At the r2SCAN+rVV10 level, Cu at an interstitial site (Cu_i) in GeHg2Se2Te2 [C2, no. 5] shows a change in total magnetic moment of the cell on adding one Cu atom of 0.00 μ_B.